[r2SCAN] rhombohedral Al2 Pt1 Sr1 [R-3m]: volume per atom = 23.0 Å³ per atom
[HSE06] Sc2InAlGaN5 [Cm] (remark: doubtful: it includes the strain energy of another functional's geometry): ΔH_mix relative to Sc2InAl2N5 (C2/m) and Sc2InGa2N5 (C2/m) = 1.778 meV atom⁻¹
[rSCAN] hexagonal C2 Si1 Ti2 W1 [P63mc]: ΔHf = -0.70 eV atom⁻¹
[r2SCAN] trigonal Cd1 Na2 S1 Te1 [P3m1]: CBM effective mass = 0.16 m_e
[PET-MAD-S 1.6 (machine-learned potential)] triclinic Pt4 S4 Si1 Sn3 [P1]: K0 = 120 GPa
[r2SCAN] cubic Hf3 In1 N1 [Pm-3m], at the lattice parameters of Ti3InN: lowest ω_opt(Γ) (< 0 if imaginary) = 80.04 cm-1
[r2SCAN] monoclinic Cd1 Hg1 Mn2 S3 Se1 [Pm] (remark: not the ground state): net magnetization = 1.25 μ_B/atom
[r2SCAN+D3(BJ)] CaMgAsCl [R-3m], at 6 GPa: volume per atom = 21.4 Å³ per atom